First-principles data

According to HISS, the (110) surface of Cu2GeS3 in Cmc21 (11.1 Å film) has a CBM depth below vacuum of 3.8 eV.